Calculated properties

According to MACE-MPA-0 (machine-learned potential), a neutral O vacancy defect (4-fold site) in La2O3 (C2/m) (O-rich chemical potentials, 30 atoms per supercell, biaxial ε_∥ = -2.4% in (10-10)) has a ΔE_f of 5.96 eV.